We ran RPBE on diffusion of hafnium in bulk rhodium (remark: the same calculation in r2SCAN missed its lab check) and found that its substitutional Hf energy relative to the most stable Hf site there is 0.00 eV and its relative energy of the substitutional Hf–vacancy pair on Rh sites, referenced to the most stable Hf state there is 1.57 eV.